Calculated properties

LAK on r2SCAN geometries predicts that an O atom (bonded to 1 Ga and 3 Zn; 3.54 Å from the defect) at an O vacancy holding one H (charge -1; as H on metal; the missing O was bonded to 1 Ga and 2 Zn; nearest metals Zn at 1.8 Å, Zn at 2.1 Å, Zn at 2.7 Å, Zn at 2.7 Å and Ga at 2.9 Å) in amorphous oxide of Ga and Zn in the atomic ratio 1:5 (remark: such values missed their lab check; a learned potential made the glass; metals trap two of the electrons, and in HSE06 such forms are almost never as stable as charge +1) has a quadrupole coupling C_Q of ¹⁷O of -2.96 MHz.
RPBE predicts that a 5-atom Rh cluster on bare θ-TaN(0001), ending in Ta (lowest form found, unreacted with the surface) (remark: the same calculation in r2SCAN+rVV10 missed its lab check; a larger cell may hold a lower, longer shape) has a binding energy per atom against isolated adatoms (positive if bound) of -0.13 eV, an energy to detach one atom as an isolated adatom of -0.13 eV, an energy per atom relative to the bulk metal of -1.09 eV, a binding energy per atom against free atoms (positive if bound) of 6.07 eV and an energy to split into adsorbed clusters of 3 and 2 atoms of -0.09 eV.
r2SCAN with semicore states gives an O atom (bonded to 2 In and 2 Zn at 1.98 to 2.15 Å) in amorphous oxide with a metal composition of In:Ga:Zn = 2:1:1 (pristine, quenched model 2) (remark: such values missed their lab check; a learned potential made the glass) a quadrupole coupling C_Q of ¹⁷O of -1.41 MHz.
LAK on r2SCAN geometries gives an O atom (bonded to 3 Ga at 1.84 to 1.94 Å) in amorphous oxide with a metal composition of In:Ga:Zn = 1:3:2 (pristine, quenched model 3) (remark: such values missed their lab check; a learned potential made the glass) a quadrupole coupling C_Q of ¹⁷O of 4.08 MHz.
RPBE on rescaled r2SCAN geometries predicts that an extra O atom in amorphous Ta50Si20N30 (in one cell, at the highest saddle of the easiest endless path, with nearby atoms Ta 1.96, Ta 1.96, Ta 1.97 Å away, without zero-point energy) (remark: not checked against measurements; the glass itself settled at a site, which makes this unsure; for H in metallic glasses such barriers are mostly above the measured ones; a learned potential made the glass) has an activation energy of diffusion of 2.13 eV.
HSE06 hybrid DFT predicts that a germanium dangling bond with two Si back-bonds and one Ge back-bond near the SiO₂/Si₀.₅Ge₀.₅(001) interface, Si₀.₅Ge₀.₅ relaxed (0.5 Å into the Si0.5Ge0.5 from interface 2, total charge 0, reaction: Ge• + H2 → Ge-H + H) (remark: one path at one site in one model; the released atom ends up bonded, not free; this method missed its lab check) has an energy of the transition state relative to the neutral dangling bond alone and H2 in the gas of 1.07 eV, an energy of the final state relative to the neutral dangling bond alone and H2 in the gas of 0.05 eV and a reaction energy from separated reactants to separated products of 1.24 eV.
B2GP-PLYP-D3(BJ)//ωB97X-D3(BJ) gives the gas-phase dissociative ionization e⁻ + PH2(OMe) → PH2 + OCH3⁺ (rearranged) + 2 e⁻ (remark: not checked against measurements) a thermochemical threshold energy at 0 K of 10.50 eV.
transition-state theory on optB88-vdW//r2SCAN+rVV10 predicts that tricarbonyl(trimethylenemethane)ruthenium adsorbed on a full inhibitor layer of benzenethiol (bound by PhSH → C6H5S* + ½ H2; 2.8 per nm²), less one molecule per cell, on bare TiN(100) (1.78 nm² cell, gas at 10 Pa) (remark: not checked against measurements; its electronic state is in doubt; with estimated vibrations) has a log10 of the equilibrium fractional coverage by the intact molecule, ignoring reactions (250 °C) of -4.0.
DFT-LDA predicts that wurtzite AlN with O on 6.25% of the anion sites and compensating vacancies on 2.08% of the cation sites ((0001) film at +3% biaxial strain, Al47N45O3 cell) (remark: the same calculation in r2SCAN+rVV10 missed its lab check) has an electromechanical coupling kt² of 18.1 %.
r2SCAN meta-GGA gives a substrate-free layer, 0.64 nm thick, parallel to the (0001) plane of ruthenium metal (P6₃/mmc) (3 atomic layers thick, top surface covered by an ordered fluorine overlayer at 7.9 atoms nm⁻²) a density of states at the Fermi level (per atom of the conductor) of 0.733 states/(eV atom).
scalar-relativistic Hartree-Fock predicts that an isolated pair of neutral Mg and Ir atoms (lowest electronic state found, relative to the separate atoms) (remark: not checked against measurements) has an interaction energy (0.6 Å apart) of 746.5 eV, an interaction energy (0.7 Å apart) of 439.9 eV and an interaction energy (0.8 Å apart) of 273.3 eV.
a collision-limit estimate on ωB97M(2)//PBE0-D3(BJ) predicts that the gas-phase reaction BMe2(O2CH) → BMe2 + O2CH (remark: not checked against measurements) has a log10 of an upper bound on the high-pressure rate constant in s⁻¹ (200 °C) of -41.0, a log10 of an upper bound on the high-pressure rate constant in s⁻¹ (300 °C) of -30.3 and a log10 of an upper bound on the high-pressure rate constant in s⁻¹ (400 °C) of -22.8.